First-principles data

Task: estimate the PBEsol result for AgNbO2S (#46).
Answer: crystal density 5.877 g/cm³, average distance from each atom to its closest neighbor 2.070 Å, a 7.261 Å, unit-cell parameter b 7.231 Å, lattice parameter c 5.701 Å and avg. NN distance at the Ag site (2 neighbors) 2.377 Å

Q: What does PBEsol give for CsTiOSe (#25)?
A: The crystal density is 4.377 g/cm³, the average distance from each atom to its closest neighbor is 2.308 Å, the a is 3.551 Å, the unit-cell parameter b is 4.270 Å, the lattice parameter c is 6.899 Å and the avg. NN distance at the Cs site (2 neighbors) is 2.936 Å.